Calculated properties

According to r2SCAN+rVV10, K2CdZnCl6 (R-3) has a field gradient Vzz (K) of 0.98 ×10²¹ V/m², a field gradient's asymmetry (K) of 0.00, a quadrupole coupling size (K) of 1.43 MHz, a highest NQR line (K) of 0.713 MHz, a field gradient Vzz (Cd) of 1.29 ×10²¹ V/m² and a field gradient's asymmetry (Cd) of 0.00.

According to r2SCAN+rVV10, Na4Bi3InTe8 (R-3m) has a formation energy of -0.65 eV per atom.